Simulation summary

HfSb2 in Cmcm by r2SCAN+rVV10 => ΔE$_{f}$ -0.37 eV per atom
alpha-VO$_{5}$S by r²SCAN => ΔE$_{f}$ -1.91 eV per atom [experiment: VO5S (phase not stated): formation enthalpy = -1309 kJ/mol, or -1.938 eV/atom (298 K)]
SnGe$_{4}$Si$_{3}$ in P6$_{3}$mc, #186 by r2SCAN+rVV10 => ΔE$_{f}$ 0.06 eV per atom
Zn$_{19}$Hf$_{20}$N$_{40}$ (zinc hafnium nitride) in Cm, #8 by r²SCAN => ΔE$_{f}$ -1.14 eV per atom
Sn$_{2}$MgLiNaSe$_{4}$ in R3m, #160 by r2SCAN+rVV10 => ΔE$_{f}$ -0.96 eV per atom
Sn$_{5}$ZnHg$_{6}$Cu$_{11}$BTe$_{24}$ in P1, #1 by HSEsol => ΔE$_{f}$ -0.23 eV per atom
VBO$_{4}$ in P2$_{1}$/c, #14 by r²SCAN => ΔE$_{f}$ -2.49 eV per atom
Bi$_{4}$Sb$_{3}$Te in Pm, #6 by r2SCAN+rVV10 => ΔE$_{f}$ -0.01 eV per atom
LiW4Si9P15 in P-3m1 by r2SCAN+rVV10 => ΔE$_{f}$ -0.29 eV per atom
CuCoO$_{2}$ (copper cobalt oxide) in C2/m, #12 by r2SCAN+U => ΔE$_{f}$ -1.01 eV per atom
Cu$_{3}$As$_{5}$TeO$_{18}$ in P321, #150 by r²SCAN => ΔE$_{f}$ -1.10 eV per atom
Ba2RuN4 in Pnma by r2SCAN+rVV10 => ΔE$_{f}$ -0.58 eV per atom